DFT results

transition-state theory on optB88-vdW//r2SCAN+rVV10 gives the reaction CoCp(CO)2 → Co(CO)2* + C5H5* (CoCp(CO)2 = dicarbonyl(cyclopentadienyl)cobalt) on amorphous HfO2 with 6.7 OH per nm² (1.19 nm² cell, gas at 10 Pa) (remark: r2SCAN+rVV10 missed its lab check on sticking probabilities; a lower path may exist; one patch of a glass that a learned potential made; the product can fall back, so it assumes a further step that takes 1 s; the saddle may be that of another motion; with estimated vibrations) a log10(net TOF / s⁻¹) at 150 °C, without competing reactions of -19.2, a log10(net TOF / s⁻¹) at 250 °C, without competing reactions of -18.2, a log10(net TOF / s⁻¹) at 350 °C, without competing reactions of -17.4 and a log10(net TOF / s⁻¹) at 450 °C, without competing reactions of -16.9.

transition-state theory on optB88-vdW//r2SCAN+rVV10 predicts that (cyclopentadienyl)tris(dimethylamido)hafnium adsorbed on a full inhibitor layer of thiophene (bound by thiophene → C4H3S* + ½ H2; 4.7 per nm²) on clean Cu(111) (1.48 nm² supercell) (remark: not checked against measurements; with estimated vibrations) has a lg(k_des/s⁻¹), molecular desorption, T = 150 °C of 10.6 and a lg(k_des/s⁻¹), molecular desorption, T = 250 °C of 12.2.

transition-state theory on rev-vdW-DF2//r2SCAN+rVV10 gives the reaction Mo(CO)6 → Mo(CO)5* + CO* at a full inhibitor layer of butanoic acid (bound by nPrCOOH → C4H7O2* + ½ H2; 5.6 per nm²) on bare TiN(100) (1.78 nm² cell, gas at 10 Pa) (remark: not checked against measurements; from a constrained structure, not a true saddle; its electronic state is in doubt; with estimated vibrations) an Arrhenius Ea of the reaction from the adsorbed state at 250 °C of 5.12 eV, a log10(k/s⁻¹) from the adsorbed state at 250 °C of -38.7 and a log10 of the fraction of impinging molecules that react at 250 °C of -52.6.

r2SCAN+rVV10 gives tricarbonyl(trimethylenemethane)ruthenium adsorbed on a full inhibitor layer of acetone (bound by acetone → C3H5O* + ½ H2; 4.4 per nm²) on clean Ru(0001) (1.57 nm² supercell) (remark: not checked against measurements; it binds more strongly between the inhibitors) an energy change on adsorption of the intact molecule (negative if bound) of -0.72 eV.

optB88-vdW//r2SCAN+rVV10 predicts that tetrakis(dimethylamido)hafnium adsorbed on a full inhibitor layer of butanethiol (bound by BuSH + OH* → C4H9S* + H2O; 4.1 per nm²) on OH-terminated a-MoO3 (4.1 OH/nm²) as a model for molybdenum native oxide (1.46 nm² supercell) (remark: not checked against measurements; one patch of a glass that a learned potential made) has an energy change on adsorption of the intact molecule (negative if bound) of -1.28 eV.

transition-state theory on optB88-vdW//r2SCAN+rVV10 predicts that the reaction MoO2Cl2 → MoO2Cl* + Cl* at a full inhibitor layer of (dimethylamino)trimethylsilane (bound by SiMe3(NMe2) → SiC5H14N* + ½ H2; 2.0 per nm²) on bare Rh(111) (0.99 nm² cell, gas at 10 Pa) (remark: not checked against measurements; its electronic state is in doubt; r2SCAN+rVV10's magnetism here may be an artefact; the product can fall back, so it assumes a further step that takes 1 s; with estimated vibrations) has a log10(net TOF / s⁻¹) at 250 °C, without competing reactions of 3.4, a log10(net TOF / s⁻¹) at 400 °C, without competing reactions of 2.9 and a log10(net TOF / s⁻¹) at 550 °C, without competing reactions of 0.1.

r2SCAN+rVV10 gives the reaction N-H* + HfCp(NMe2)3 → N-Hf(C5H5)(NMe2)2* + HNMe2 (HfCp(NMe2)3 = (cyclopentadienyl)tris(dimethylamido)hafnium) on NH2-functionalized α-cristobalite SiO2(101) (4.9 groups nm⁻²) (1.63 nm² supercell) (remark: the slab has a lower form; the surface is metastable, as it has a lower form) a Bader charge on the reacting H atom in the transition state of 0.49 e and a Bader charge on the reacting Hf atom in the transition state of 2.40 e.

optB88-vdW//r2SCAN+rVV10 gives the reaction O-H* + MoO2(acac)2 → O-MoO2(acac)* + Hacac (MoO2(acac)2 = bis(acetylacetonato)dioxomolybdenum) at a full inhibitor layer of bis(dimethylamino)dimethylsilane (bound by SiMe2(NMe2)2 + H* → SiC4H12N* + C2H7N; 1.8 per nm²) on a-Al2O3 slab with 7.2 surface OH per nm² (1.11 nm² supercell) (remark: not checked against measurements; one patch of a glass that a learned potential made; the slab has a lower form) an energy change of reaction from isolated reactants to adsorbed products of -1.46 eV and a reaction energy from the separated reactants to the separated products of -0.66 eV.

transition-state theory on r2SCAN+rVV10 predicts that the reaction C4H7O* → C3H7* + CO* at a full inhibitor layer of butanal (bound by butanal → C4H7O* + ½ H2; 5.4 per nm²) on bare Pt(111) (1.67 nm² cell) (remark: this method missed its lab check on layers' densities and losses; other bonds change too; the loss may only thin the layer; the product can fall back, so it assumes a further step that takes 1 s; the products may lie far above their lowest places; the reference surface relaxed to a lower form; with estimated vibrations) has a log10(net TOF / s⁻¹) at 150 °C, without competing reactions of -5.8, a log10(net TOF / s⁻¹) at 250 °C, without competing reactions of -2.1, a log10(net TOF / s⁻¹) at 350 °C, without competing reactions of 0.3 and a log10(net TOF / s⁻¹) at 450 °C, without competing reactions of 1.2.

r2SCAN+rVV10 predicts that the reaction MoOCl4 → MoOCl3* + Cl* (opening one of the surface's Si-Ge bonds) on dimerized (100) face of Si0.5Ge0.5 (2×1 reconstruction, every dimer atom singly H-terminated) (1.22 nm² supercell) (remark: this method missed its lab check on barriers; a lower path may exist; a spin crossing wasn't calculated; a structure isn't fully relaxed; an electron probably moves on adsorption; its electronic state is in doubt; one random arrangement of the alloy; other bonds change too) has an Ea from the adsorbed state of 0.88 eV.

optB88-vdW//r2SCAN+rVV10 predicts that the reaction Ru(EtCp)2 → Ru(EtCp)* + EtCp* (Ru(EtCp)2 = bis(ethylcyclopentadienyl)ruthenium) at a full inhibitor layer of aniline (bound by aniline → aniline*; 1.3 per nm²), less one molecule per cell, on clean Ir(111) (1.59 nm² supercell) (remark: not checked against measurements) has an energy change of reaction from isolated reactants to adsorbed products of -2.65 eV.

transition-state theory on optB88-vdW//r2SCAN+rVV10 gives the reaction [C2H5O]* + HfCl4 → Cl* + [C2H5O]HfCl3 at a full inhibitor layer of ethanol (bound by EtOH → C2H5O* + ½ H2; 5.4 per nm²) on clean Co(0001) (1.47 nm² supercell, gas pressure 10 Pa) (remark: not checked against measurements; with estimated vibrations) a log10 of the rate coefficient for desorption of the gaseous product in s⁻¹ at 250 °C of 12.8.

HSE06-D3(BJ)//r2SCAN+rVV10 predicts that the reaction Si-H* + MoF6 → Si-F* + MoHF5 on β-Si3N4(0001) with 6.0 Si-H/nm² and 6.0 NH/nm² (1.50 nm² supercell) (remark: r2SCAN+rVV10 missed its lab check on barriers) has a TS energy relative to separated reactants of 0.39 eV.

transition-state theory on rev-vdW-DF2//r2SCAN+rVV10 predicts that the reaction MoF6 → MoF4* + F* + F* at a full inhibitor layer of pyridine (bound by pyridine → C5H4N* + ½ H2; 4.6 per nm²) on clean Mo(110) (1.54 nm² supercell, gas pressure 10 Pa) (remark: not checked against measurements; each molecule is taken to wait as the bound ion; from a constrained structure, not a true saddle; the adsorbed precursor is ionized, so this holds only at about one per cell; the inhibitors move aside, over an unknown barrier; the top may be a constrained point on the way into the layer; with estimated vibrations) has an Arrhenius Ea of the reaction from the adsorbed state at 400 °C of 1.00 eV, a log10(k/s⁻¹) from the adsorbed state at 400 °C of 4.6 and a log10 of the forward rate per site in s⁻¹ at 400 °C, ignoring the reverse reaction of 4.0.

transition-state theory on rev-vdW-DF2//r2SCAN+rVV10 (no better than guessing on published processes) predicts that the initial uptake of trihydrido(trimethylamine)aluminium with no inhibitor on clean Ru(0001) compared with amorphous SiO2 with an OH density of 4.1 nm⁻² (partial pressure of the precursor: 10 Pa) (remark: this method missed its lab check on sticking probabilities; first steps on ideal surfaces, not a film's selectivity; one patch of a glass that a learned potential made; the slab has a lower form; this approach missed its lab check on selectivity; uptake on Ru(0001) may be too high) has a log10 of the uptake rate ratio of Ru(0001) to SiO2 at 150 °C of 0.0, a log10 of the uptake rate ratio of Ru(0001) to SiO2 at 250 °C of 0.0 and a log10 of the uptake rate ratio of Ru(0001) to SiO2 at 350 °C of 0.2.

RPBE//r2SCAN+rVV10 gives the reaction RuCp2 → C10H9Ru* + H* (by C-H scission; RuCp2 = bis(cyclopentadienyl)ruthenium) on disordered RuO2 layer on Ru(0001), with 3.8 OH per nm² (a model of ruthenium's native oxide) (1.57 nm² supercell) (remark: r2SCAN+rVV10 missed its lab check on barriers; a higher saddle may lie on the way; a lower path may exist; its electronic state is in doubt; one patch of a glass that a learned potential made) an Ea from the adsorbed state of 3.01 eV and a TS energy relative to separated reactants of 3.42 eV.